Calculated properties

* AlF3* -> AlF2* + F* on γ-TiAl(110) with Al termination: RPBE//rev-vdW-DF2 intrinsic activation energy of the surface step, from the adsorbed reactant 0.68 eV, ETS − E(gas-phase reactant) -0.97 eV
* surface reaction MoO2Cl2(ads) + SiH3(ads) → MoO2Cl(ads) + SiH3Cl(ads) on Mo(111): r2SCAN+rVV10//rev-vdW-DF2 (remark: this method puts whole depositions too far uphill) ΔrE for separately adsorbed species 1.63 eV
* isolated neutral Fe–Pd atom pair, pair energy minus the sum of the isolated-atom energies, lowest state found: scalar-relativistic CCSD(T) (remark: not checked against measurements) two-body interaction energy at 0.3 Å separation 7718.4 eV, two-body interaction energy at 0.35 Å separation 5185.6 eV, two-body interaction energy at 0.4 Å separation 3604.1 eV, two-body interaction energy at 0.45 Å separation 2580.7 eV, two-body interaction energy at 0.5 Å separation 1900.0 eV, two-body interaction energy at 0.6 Å separation 1019.0 eV
* amorphous indium gallium oxide with an atomic In:Ga ratio of 1:2, Ga atom (bonded to 4 O; 3.71 Å from the defect) at an O vacancy holding one H (charge +1; as H on metal; the missing O was bonded to 4 In; nearest metals In at 2.1 Å, In at 2.2 Å, In at 2.3 Å, Ga at 3.3 Å and In at 3.6 Å): r²SCAN (remark: not checked against measurements; a learned potential made the glass; without the cell's charged background, about 0.2 eV higher per unit of positive charge; with the core hole its sign may differ) Ga 1s BE shift (initial state only) vs. mean Ga BE of the defect-free film -0.01 eV, defect-induced initial-state shift in the Ga 1s binding energy of the same atom 0.07 eV
* the gas-phase ion-pair formation e⁻ + WClBr → WCl⁺ + Br⁻ + e⁻: ωB97M-V//ωB97X-D3(BJ) (remark: not checked against measurements; a ground state's spin is unsure) 0 K thermochemical limit for the reaction 8.53 eV
* O_Se substitution with a neighbouring V_Se on the far side of free-standing 1L 2H-MoSe2: rev-vdW-DF2 (remark: a lower bound, as the guest's own compounds aren't counted; not checked against measurements) neutral-state formation energy, Mo-rich, relative to O2 gas for O -1.06 eV, neutral-state formation energy, Se-rich, relative to O2 gas for O 0.78 eV
* 4-layer stack of InSe in AbbA BccB AbbA BccB stacking, stacking listed bottom to top, anions in uppercase, symmetric dual-gate doping, electronic temperature 300 K, fixed atomic positions, step = top minus bottom vacuum potential, both extrapolated to the midplane between the outermost atoms: rev-vdW-DF2 (remark: the same calculation in r2SCAN+rVV10 missed its lab check) potential step ΔV at 3×10¹³ cm⁻² hole doping -6.9 mV, potential step ΔV at 1×10¹³ cm⁻² hole doping -7.6 mV, potential step ΔV at 0.3×10¹³ cm⁻² hole doping -8.2 mV, Δφ at zero carrier concentration -8.5 mV, potential step ΔV at 0.3×10¹³ cm⁻² electron doping -8.3 mV, potential step ΔV at 1×10¹³ cm⁻² electron doping -8.0 mV
* 0.25 ML O(hcp)/Ru(0001)-(2×2), Ti atom (in Cl3Ti; bonded to 3 Cl, and to 2 O and Ru of the surface) of the adsorbed product of the step TiCl4 → TiCl3* + Cl*, at a coverage of 0.99/nm²: r2SCAN ΔSCF on r2SCAN+rVV10 geometries (remark: not checked against measurements; the product may have lower forms; less sure for a transition metal in a compound) ΔEB(Ti 2p3/2) relative to Ti bound to 4 Cl in TiCl4(g), with the adsorbate-free work function φ added to the Fermi-referenced EB -4.17 eV, initial-state Ti 2p3/2 CLS vs Ti bonded to 4 Cl in TiCl4(g), after adding Φ of the adsorbate-free surface -0.60 eV, screening contribution to the Ti 2p3/2 binding energy shift with respect to Ti bound to 4 Cl in gaseous TiCl4, with the work function of the adsorbate-free surface added -3.57 eV